{"formula": "a-SiO2, surface OH number density = 4.1 per nm²", "case": "etch step (*O)SiF3 + HF(g) + H2O(g) → *OH + H2O(g) + SiF4(g) (HF breaking the last Si-O back bond, with H2O as the proton's relay; once the site has reacted with 2 HF), bonded neighbors of one Si in the initial state: F (1.56 Å), F (1.57 Å), F (1.57 Å), O (1.60 Å), lateral cell area 1.45 nm²", "xc": "RPBE//r²SCAN+rVV10", "remark": "not checked against measurements; one patch of a glass that a learned potential made; one site of one small amorphous model; the surface is metastable, as it has a lower form", "total adsorption energy of both molecules before reaction, negative if bound [eV]": -0.44, "E_rxn, isolated reactants to isolated products [eV]": -0.48, "reaction energy from the separated reactants to the adsorbed products, before desorption [eV]": -0.28, "E_des of both gaseous products [eV]": -0.19}
{"formula": "Si(110):H (1 H per top Si)", "case": "etch step (*Si)(*SiH)2SiH + HF(g) + H2O(g) → (*Si)(*SiH)2SiF + H2(g) + H2O(g) (HF replacing H, with H2O as the proton's relay), simulation cell of 1.25 nm²", "xc": "HSE06-D3(BJ)//r²SCAN+rVV10 with a ωB97M-V cluster correction", "remark": "not checked against measurements", "total adsorption energy of the two co-adsorbed reactants (negative for exothermic adsorption) [eV]": -0.64, "E(separated products) − E(separated reactants) [eV]": -0.94, "reaction energy from separated reactants to adsorbed products [eV]": -1.21, "energy required to desorb both gaseous products [eV]": 0.28}